Simulation summary

When PbFCl-type cerium oxychloride (P4/nmm) is calculated with DFT (r2SCAN) (remark: doubtful: the run may have ended in a false, metastable or unconverged electronic or spin state), the DOS near E$_{F}$ (about ±0.4 eV) is 1.014 states/eV per atom and the spin polarisation of the electronic states near the Fermi level is 99.53 %.

We ran r2SCAN+SOC on Si substituting for Al (next to 6 Al, 3 Co, 4 Ir and 1 Pt) in Ir2Co2PtAl5 (P-1) (1 in 15) and found that its DOS near E$_{F}$ (about ±0.4 eV) is 0.325 states/eV per atom.